[MoF$_{4}$(H$_{2}$O)$_{2}$]⁻ dissolved in water (oct., spin mult. 4) was studied in B3LYP-D4/C-PCM with no outer waters, where its d$_{min}$(Mo–F) equals 2.022 Å, its longest Mo–F bond equals 2.049 Å and its distance between molybdenum and the coordinated water oxygen equals 2.232 Å.
wurtzite GaN containing 8.33 at.% gadolinium relative to total cations (unstressed single-domain crystal, disorder represented by a single Ga$_{44}$Gd$_{4}$N$_{48}$ quasirandom cell) was studied in HSE (remark: not checked against measurements), where its elastic stiffness constant C$_{11}$ equals 322 GPa, its elastic stiffness constant C$_{12}$ equals 132 GPa, its elastic stiffness constant C$_{13}$ equals 106 GPa, its elastic stiffness constant C$_{33}$ equals 334 GPa and its elastic stiffness constant C$_{44}$ equals 89 GPa.
Within HSE06 on r2SCAN geometries, a Zn atom (bonded to 4 O; 3.61 Å from the defect) at interstitial H (charge -1; as H on metal; nearest metals Zn at 1.7 Å, In at 2.0 Å, Zn at 2.4 Å, Zn at 3.1 Å and Ga at 3.3 Å) in amorphous In-Ga-Zn oxide (In:Ga:Zn = 1:1:4) (remark: such values missed their lab check; a learned potential made the glass; usually not the lowest form at this charge; the sign means little, as η is near 1) is found to have a ⁶⁷Zn NMR quadrupolar coupling parameter C_Q of 20.1 MHz.
The reaction O-H* + AlMe2(OiPr) → O-AlMe(OiPr)* + CH4 (AlMe2(OiPr) = isopropoxodimethylaluminium) on a-Al$_{2}$O$_{3}$ slab with 7.2 surface OH per nm² (slab cell with a surface area of 1.11 nm²) was studied in ωB97M-V//r2SCAN+rVV10 (remark: r2SCAN+rVV10 missed its lab check on barriers; one patch of a glass that a learned potential made; the slab has a lower form), where its E$_{TS}$ − E(separated reactants) equals -1.73 eV.
a Pca21 ZrO$_{2}$(001) capacitor with NiO$_{2}$-terminated LaNiO$_{3}$(001) electrodes under short-circuit boundary conditions (8 cation planes thick, cubic perovskite LaNiO3 strained to fit the film, abrupt single-domain model, polarization counted from cubic fluorite) was studied in r2SCAN+rVV10 (remark: not checked against measurements; the electrode is strained by up to 5.7%; an electrode reconstructed; carriers spilled into the film in r2SCAN+rVV10, so barriers and fields reflect a pinned band edge, not the interface), where its zero-field out-of-plane polarisation of the structure at the film centre, referenced to the cubic fluorite phase equals 51.3 μC/cm2 and its electric displacement D at the film center equals 50.2 μC/cm2.
monoclinic HfO$_{2}$, space group P21/c, with Y on 12.5% and Ta on 12.5% of cation sites (stress-free, Hf$_{24}$Y$_{4}$Ta$_{4}$O$_{64}$ SQS supercell, one configuration) was studied in r2SCAN+rVV10 (remark: not checked against measurements), where its Hill bulk modulus, B$_{H}$ equals 170 GPa and its Hill shear modulus, G$_{H}$ equals 97 GPa.
the C + P system (two neutral atoms in free space) (lowest electronic state found, unrestricted calculation) was studied in scalar-relativistic r2SCAN, where its ⟨S²⟩ at 0.3 Å equals 0.76, its ⟨S²⟩ at 0.35 Å equals 0.76, its ⟨S²⟩ at 0.4 Å equals 0.76, its ⟨S²⟩ at 0.45 Å equals 0.76, its ⟨S²⟩ at 0.5 Å equals 0.76 and its ⟨S²⟩ at 0.6 Å equals 0.76.
an unsupported (010) nanosheet comprising 6 cationic layers of orthorhombic Pca21-Hf$_{0.5}$Zr$_{0.5}$O$_{2}$ (P ∥ c, alternating Hf/Zr planes, 2 H$_{2}$O(ads)/27 Å² on each face) was studied in one-shot HSE06 on r2SCAN+rVV10 orbitals and geometries (remark: the same calculation in r2SCAN+rVV10 missed its lab check), where its E$_{surf}$ (mean of both faces, relative to the crystal and free H2O at 0 K) equals 0.0 J/m2 and its adsorption energy per H$_{2}$O relative to the bare film (negative if favorable) equals -1.538 eV.